{"compound": "monoclinic HfO2", "space_group": "No. 14", "system": "Ba-on-Hf substitution next to F at an interstitial site, charge 0, spin 1/2, about C1 symmetry, nucleus: O with 3 Hf at 2.05 to 2.16 Å and 1 O at 2.33 Å, 2.33 Å from the atom with the most spin", "method": "r2SCAN on HSE06 geometries", "remark": "a lower, rearranged state exists", "nuclear quadrupole coupling constant of ¹⁷O [MHz]": -2.56, "Voronoi atomic spin population ρ [electrons]": 0.199}
{"compound": "α-cristobalite SiO2(101) with a surface NH2 density of 4.9 nm⁻²", "system": "reaction N-H* + BCl3 → N-BCl2* + HCl (first ligand exchange), A_cell = 1.63 nm²", "method": "HSE06-D3(BJ)//r2SCAN+rVV10 with a ωB97M-V cluster correction", "remark": "not checked against measurements; the surface is metastable, as it has a lower form", "binding energy of the reactant to the surface (negative if bound) [eV]": -1.67, "reaction energy after byproduct desorption, relative to the separated reactants [eV]": -0.69, "ΔE (separated reactants → adsorbed products, before desorption) [eV]": -1.11, "volatile by-product desorption energy [eV]": 0.42}